a single Ru adatom on 1 ML pseudomorphic Pd/Cu(111) was studied in RPBE (remark: the same calculation in r2SCAN+rVV10 missed its lab check on metal adatoms; the adatom is metastable, as it's lower once it enters or rearranges the surface; the adatom is partly embedded, or the surface buckles under it; the added element's arrangement is assumed), where its atomic adsorption energy with respect to the isolated atom (negative means binding) equals -2.832 eV.
Within DFT (PBEsol), a lone Mo adatom on the Au-alloyed Ru(0001) surface, with Au in 25% of top-layer sites (remark: the same calculation in r2SCAN+rVV10 missed its lab check on metal adatoms; the added element's arrangement is assumed) is found to have an atomic adsorption energy with respect to the isolated atom (negative means binding) of -6.200 eV.